## monoclinic HfO₂ (No. 14), pair made of a C atom occupying an O lattice site and a N atom occupying an O lattice site, charge +2, spin 1/2, on the O site with 3 Hf at a mean 2.08 Å and the O site with 3 Hf at a mean 2.08 Å, about C1 symmetry, nucleus: Hf with 5 O at 2.05 to 2.15 Å, 1 N at 2.25 Å and 1 C at 2.27 Å, 2.27 Å from the atom with the most spin
PBEsol on HSE06 geometries results
remark: hardly checked against measurements for such a metal; the orbital term is left out, and may be large; the isotropic part lacks core polarization
¹⁷⁷Hf isotropic hyperfine parameter a_iso: -9.69 MHz
axial hyperfine constant b of hafnium-177 with A∥ = a + 2b: 14.8 MHz